DFT results

splitting of adsorbed BHN(C(CH$_3$)(NCH$_3$))(CH$_3$) into surface-bound BH and N,N'-dimethylacetamidinate fragments on the (10$\bar{1}$1) face of ruthenium, Me-amd: N,N'-dimethylacetamidinate / harmonic transition-state theory on RPBE//rev-vdW-DF2 / log10 of the forward rate coefficient in s⁻¹ at 200 °C 6.4 / log10 of the forward rate coefficient in s⁻¹ at 300 °C 7.8 / log10 of the forward rate coefficient in s⁻¹ at 400 °C 8.8 / log₁₀(k_−1/s⁻¹), reverse step, per site with θ = 1 for each reacting adsorbate, T = 300 °C 6.2